PBEsol run on perovskite SrTiO3 with 1 Ti replaced by Hf in a supercell of 4 formula units, P1 film, (110) orientation, epitaxially clamped to SrRuO3 (remark: not checked against measurements; for one orientation of the dopants) finished: strain energy relative to the stress-free cell = 20.0 meV per formula unit, mean in-plane stress (positive if tensile) = -3.7 GPa, imposed biaxial strain (positive if tensile) = -1.06 %
PBEsol on r²SCAN geometries run on amorphous Ti37Al27C36 with one added Li atom, largest interstitial voids as initial sites, relaxed, arithmetic mean over sites (remark: not checked against measurements; a learned potential made the glass) finished: solution energy (against bulk Li) = 0.03 eV
RPBE ΔSCF on r²SCAN+rVV10 geometries run on clean RuAl(110), Ti atom (bonded to 4 I, and to 2 Ru and 2 Al of the surface) of intact adsorbed TiI4, adsorbed at a surface density of 1.00 × 10¹⁴ per cm² (remark: its lab check passed, but had no case like this; partly dissociated, with a bond stretched by over 18%; its calibration, in a metal, may not carry over; at best metastable, as a reacted form is lower; less sure for a transition metal in a compound) finished: core-level Ti 2p3/2 binding energy (from the Fermi level, calibrated to one measured line) = 454.35 eV
ωB97X-D3(BJ) run on gaseous SnBr2⁻, doublet, anion of: tin dibromide finished: Sn-Br distance (center to ligand) = 2.623 Å, Br-Sn-Br angle = 97 degrees
PBEsol + Boltzmann transport with a constant mean free path run on Y3ReB7 (Cmcm), r2SCAN structure, axes a < c < b (remark: the same calculation in r2SCAN missed its lab check; the mean Hall coefficient's sign depends on the scattering that is assumed) finished: ordinary weak-field Hall coefficient at 295 K (negative if electron-like) (field along a) = -12.5 ×10⁻¹⁰ m³/C, ordinary weak-field Hall coefficient at 295 K (negative if electron-like) (field along b) = 0.924 ×10⁻¹⁰ m³/C, ordinary weak-field Hall coefficient at 295 K (negative if electron-like) (field along c) = 4.19 ×10⁻¹⁰ m³/C, ordinary weak-field Hall coefficient at 295 K (negative if electron-like) (averaged over directions) = -2.45 ×10⁻¹⁰ m³/C
transition-state theory on optB88-vdW//r²SCAN+rVV10 run on bare TiN(100), dichlorobis(cyclopentadienyl)hafnium adsorbed, 1.16 nm² cell, gas at 10 Pa (remark: not checked against measurements) finished: log10 of the equilibrium fractional coverage by the intact molecule, ignoring reactions (250 °C) = -2.0
r²SCAN run on alpha-quartz SiO2, Ir substitutional on Si (Ir(Si)), total magnetic moment 2 μB for q = +1 and 3 μB for q = 0, metastable configuration at q = +1 finished: mass-weighted displacement ΔQ between the charge states (+1/0) = 3.87 amu^½ Å, largest displacement of an atom between the charge states (+1/0) = 0.34 Å
PBE0-D3(BJ)//ωB97X-D3(BJ) run on insertion reaction ScBr3 + SiCl2 → Sc(SiBrCl2)Br2 in the gas phase (remark: the same calculation in ωB97M-V missed its lab check on transition metals' reaction enthalpies; the bond is only partly broken in the product) finished: reaction enthalpy at 298 K = -104.7 kJ/mol
rev-vdW-DF2 run on C_Al in CoAl(110) (top surface layer, Al/Co-terminated), C shifts off the site during geometry optimization (remark: a host atom moved far off its site) finished: height of C above the clean surface's top atoms = -0.65 Å, displacement of C from the lattice site = 0.93 Å, distance from C to the nearest Co = 1.77 Å, distance from C to the nearest Al = 2.14 Å, Bader charge of C = -0.98 e, largest displacement of a host atom = 1.43 Å
r²SCAN+rVV10 run on GaN(0001), with NH2 on three in four of the top Ga atoms and NH3 on the rest, band of the scissor of NH2 bonded to Ga (mixed with the antisymmetric deformation of NH3 bonded to Ga; the highest in wavenumber of 4 such; one mode per cell), 1.0 nm² cell (remark: the slab has an unscreened polarization field) finished: harmonic wavenumber = 1681 cm-1, harmonic wavenumber with D in place of H = 1224 cm-1
r²SCAN+rVV10 run on amorphous Si:H at 10 at.% H concentration (cell composition H12Si108), reaction Si-H + H2 → Si-H + H2 of one molecule with one Si-H bond, at one 1.5 Å bond picked as typical, with the attacked Si bonded to H at 1.50, Si at 2.38, Si at 2.39 and Si at 2.41 Å, and the leaving H to 1 Si, with the molecule beside it, before it reacts (remark: a learned potential made the glass) finished: distance from the attacked Si to the leaving H = 1.50 Å, distance from the attacked Si to the molecule's attacking H = 3.42 Å, distance from the molecule's attacking H to the transferred H = 0.75 Å, distance from the leaving H to the transferred H = 2.15 Å
HSE06 run on an interstitial O2 molecule in amorphous In-Ga-Zn oxide (In:Ga:Zn = 4:1:1), at a site beside a void where it rests at charge 0 as a triplet O2 molecule, with O bonded to no metal, and O bonded to no metal (remark: a learned potential made the glass; not checked against measurements, and a related check on crystals missed; one site in one model) finished: transition level below conduction band (0/-2) = 0.54 eV, transition level below conduction band (0/-1) = 0.40 eV, transition level below conduction band (-1/-2) = 0.69 eV